{"formula": "Ca4FeN2NiPt2", "sg": "I4/mmm, #139", "xc": "r2SCAN+rVV10", "mean density of states in a window of roughly ±0.2 eV centred on EF [states/eV per atom]": 0.258, "spin polarization near the Fermi level [%]": 58.97, "maximum local spin moment [Bohr magnetons]": 2.223}
{"formula": "O4ScTa", "sg": "I-4m2, #119", "xc": "SevenNet-l3i5 (machine-learned potential)", "lowest q = 0 optical phonon frequency ν_opt (minus sign if imaginary) [cm⁻¹]": 108.5}
{"formula": "AsPRh3", "sg": "I2_12_12_1, #24", "xc": "hybrid DFT (HSE06)", "lowest q = 0 optical phonon frequency ν_opt (minus sign if imaginary) [cm⁻¹]": 15.86}
{"formula": "Al5IrPt4", "sg": "P4/m, #83", "xc": "TPSS", "remark": "doubtful", "mean density of states in a window of roughly ±0.2 eV centred on EF [states/eV per atom]": 0.315}
{"formula": "fluorite-type AuIn2", "case": "-1.6% uniaxial strain along [111]", "xc": "DFT (r2SCAN)", "lowest q = 0 optical phonon frequency ν_opt (minus sign if imaginary) [cm⁻¹]": 115.4}
{"formula": "BaIr2B2", "sg": "Fddd", "xc": "r2SCAN+SOC", "mean atomic volume [Å³/atom]": 16}
{"formula": "FPdSe2", "sg": "C222_1, #20", "case": "+3% uniaxial strain along [100]", "xc": "hybrid DFT (HSE06)", "mean atomic volume [Å³/atom]": 19}
{"formula": "Al3BSb4", "sg": "R3m, #160", "xc": "DFT (LDA)", "calculated band gap [eV]": 0.0}
{"formula": "Pd5Ta", "sg": "Cmmm, #65", "case": "+2.4% biaxial strain in the (010) plane, other dimensions held", "xc": "hybrid DFT (HSE06)", "calculated band gap [eV]": 0.0}
{"formula": "K3O6RbSSe", "sg": "P3m1, #156", "xc": "DFT (r2SCAN)", "theoretical density [g/cc]": 2.940, "avg. NN distance rNN [Å]": 2.044, "lattice parameter a [Å]": 6.161, "unit cell dimension c [Å]": 7.041, "K–neighbour distance averaged over the 6 closest atoms [Å]": 3.013, "Rb–neighbour distance averaged over the 6 closest atoms [Å]": 2.698}
{"formula": "Pb4S2Te3Zn", "sg": "R3m, #160", "xc": "hybrid DFT (HSE06)", "formation energy from the elements [eV/atom]": -0.4}
{"formula": "Na4BaSr3As4", "sg": "P-43m", "xc": "CAM-B3LYP", "ΔH_mix relative to NaSrAs (F-43m) and NaBaAs (F-43m) [meV atom⁻¹]": 5.899}